DFT results

Q: What does PBEsol give for AgInI4 (#82) (3 GPa)?
A: The calculated band-gap energy is 1.28 eV.

Task: estimate the HISS result for CSi3 (#8).
Answer: calculated band-gap energy 0.00 eV

Task: estimate the HSE06 result for GaAl3P4 (#156).
Answer: calculated band-gap energy 2.47 eV

Q: What does LDA+U give for CsKCu2Cd2S4 (Cmm2)?
A: The calculated band-gap energy is 2.20 eV.

Task: estimate the M06-SX result for In3AsS3 (Cm).
Answer: calculated band-gap energy 1.36 eV

Task: estimate the HSE06 result for MgZnTe2 (R3m) (-0.75% biaxial strain in the (0001) plane).
Answer: calculated band-gap energy 2.33 eV

As measured, unstrained P (black phosphorus, Cmce) has a band gap of 0.3 eV (direct).
Q: What does LDA (VWN) give for black P (Cmce) (-0.75% uniaxial strain along [100])?
A: The calculated band-gap energy is 0.00 eV.

Q: What does HSE06 give for FeCo4 (#166)?
A: The calculated band-gap energy is 0.00 eV.

Q: What does WC give for Sc2PBi (P63/mmc)?
A: The calculated band-gap energy is 0.00 eV.

Q: What does rVV10 give for SnGe2Br6 (#12)?
A: The calculated band-gap energy is 1.76 eV.

Task: estimate the HSE06 result for CaAuAg (#74) (fixed CaRhAg cell).
Answer: calculated band-gap energy 0.00 eV

Task: estimate the HSE06 result for CdGaAlSSe3 (#1).
Answer: calculated band-gap energy 2.95 eV

Q: What does PBEsol give for SrAgLiSi2 (#119) (fixed SrAgCuSi2 cell)?
A: The calculated band-gap energy is 0.00 eV.

Q: What does TPSSh give for AgPF4 (#123)?
A: The calculated band-gap energy is 2.18 eV.

Q: What does HSE06 give for InAlPAs (#26)?
A: The calculated band-gap energy is 1.93 eV.

Q: What does evGW@r2SCAN give for Ag2ZnSiS2Te2 (C2)?
A: The calculated band-gap energy is 1.88 eV.